Computed values

Compound  Case  Theory  Remark  Result
amorphous multicomponent oxide with In, Ga and Zn cations in a mole ratio of 1:1:2  Ga atom (neighbours O at 1.78, 1.80 and 1.81 Å; nearest metal In at 2.99 Å; 1.8 Å from the defect) at an O vacancy (charge +1; the missing O was bonded to 1 In and 2 Ga; nearest metals Ga at 1.8 Å, Ga at 1.8 Å, In at 2.3 Å, Zn at 3.1 Å and Ga at 3.4 Å)  LAK on r²SCAN geometries  a learned potential made the glass; this form is never the stable one in HSE06  integrated s spin density within the atom's PAW sphere 0.022 electrons; np↑ − np↓ within the atomic PAW sphere 0.051 electrons; net spin of d character in the atom's projector augmented-wave sphere 0.016 electrons
the gas-phase dissociative electron attachment e⁻ + MoPhF5 → MoF5⁻ + Ph  -  PBE0-D3(BJ)//ωB97X-D3(BJ)  not checked against measurements  reaction threshold energy from thermochemistry at 0 K -1.77 eV